First-principles data

Al₂Au₃Ta (#123) | DFT (PBEsol) | resistivity at 300 K: 18.4 μΩ cm
Ge₂MoSi₂Zr (#12) | DFT (PBEsol) | longitudinal speed of sound in a polycrystal: 6.556 km/s | transverse speed of sound in a polycrystal: 4.005 km/s | elastic Debye temperature: 527.0 K
chalcopyrite magnesium silicon nitride, +3% uniaxial deformation along [110] | DFT (r2SCAN) | volume: 10.6 Å³/atom
Ce₃Ni₂O₆ (#139) | DFT (r2SCAN) (remark: doubtful) | magnetic moment: 0.36 μB/atom